Calculated properties

Crystal; Space group; Theory; Calculated min. direct gap [eV]
AlPO4; I-4; hybrid DFT (HSE06); 7.79
CsLaZnS3; Cmcm; hybrid DFT (HSE06); 3.72